Computed values

Compound  Space group  Method  Remark  Maximum zone-center phonon frequency (no LO-TO splitting) [1/cm]
orthorhombic CaB₂O₄  Cccm  SevenNet-0 (machine-learned potential)  without LO-TO splitting  1319